First-principles data

When tetragonal AgIrBa2C (space group P4/mmm) is calculated with r2SCAN, the real part of the dielectric function at 633 nm is -3.1 and the ε_2 at 633 nm is 14.

When TiFe2Ir (space group P4/mmm) is calculated with r2SCAN, the real part of the dielectric function at 633 nm is 2.8 and the ε_2 at 633 nm is 34.

When Hf2PdGa2 (space group P4/mbm) is calculated with r2SCAN, the real part of the dielectric function at 633 nm is 8.1 and the ε_2 at 633 nm is 21.

When orthorhombic Al5Ag4CuSr2 (space group Amm2) is calculated with r2SCAN, the real part of the dielectric function at 633 nm is -3.7 and the ε_2 at 633 nm is 25.